Q: What does PET-OMat-S (machine-learned potential) give for MnPtNi2 (No. 47)?
A: The average volume per atom is 12.7 Å^3/atom.

Task: estimate the SCAN result for In2CuSn (No. 156).
Answer: electronic density of states near the Fermi level (within about 0.2 eV) 0.444 states/eV per atom and mean Fermi velocity ⟨vF⟩ 9.168 10⁵ m/s

Q: What does PET-OMAD-S+D3(BJ) (machine-learned potential) give for Cd2AsI (No. 156)?
A: The C44 is 2.62 GPa and the isotropic Poisson ratio (VRH) is 0.377.

Task: estimate the PW91 result for ordered ZnSe0.5Te0.5 (No. 156).
Answer: average volume per atom 26.3 Å^3/atom

Q: What does PET-OMat-S (machine-learned potential) give for CSi7 (No. 38) (+1% strain applied along the [010] axis)?
A: The energy difference ΔE with respect to the unstrained lattice is 1.050 meV/atom and the uniaxial stress (+ tensile, − compressive) is 1.909 GPa.

Task: estimate the DFT (PBE) result for cuprous telluride (No. 225) (9 GPa).
Answer: a 5.973 Å, ρ 7.939 g/cm³, mean nearest-neighbour (NN) spacing 2.586 Å, smallest first-neighbour distance of copper 2.586 Å, largest Cu–ligand distance in the first coordination shell 2.586 Å and (V − V0)/V0 -9.476 %
Experiment gives Cu2Te (anti-CaF2 type, Fm-3m) at ambient pressure a = 6.11 Å. Experiment gives Cu2Te (hexagonal, P6/mmm) at ambient pressure a density of 7.27 g/cm³.

Task: estimate the DFT (r2SCAN) result for Pb2SnNb3O9 (No. 164) (-1.6% biaxial strain parallel to (0001)).
Answer: electronic density of states near the Fermi level (within about 0.4 eV) 0.349 states/eV per atom, energy difference ΔE with respect to the unstrained lattice 1.495 meV/atom and direction-averaged in-plane stress σip (positive for tension) -1.242 GPa

Q: What does PET-OMat-S (machine-learned potential) give for ordered PdGe0.5Si0.5 (No. 31)?
A: The average volume per atom is 15.8 Å^3/atom.

Q: What does DFT (PBE) give for Au4Cu2Pd3Sn3 (No. 156)?
A: The electronic density of states near the Fermi level (within about 0.4 eV) is 0.531 states/eV per atom.

Q: What does DFT (LDA) give for TiMo2NbS8 (P3m1) (-2% uniaxial strain along [1-100])?
A: The electronic density of states near the Fermi level (within about 0.4 eV) is 0.300 states/eV per atom.

Q: What does MACE-MPA-0 (machine-learned potential) give for TaMnFe4 (No. 187) (remark: without LO-TO splitting)?
A: The top zone-centre optical mode is 294 cm⁻¹.

Task: estimate the DFT (LDA) result for FeCo4 (No. 139) (+2% strain applied along the [100] axis).
Answer: net magnetic moment μ 1.73 Bohr magnetons per atom
As measured, unstrained Fe0.2Co0.8 (alloy) has a saturation moment per atom of 1.95 μB.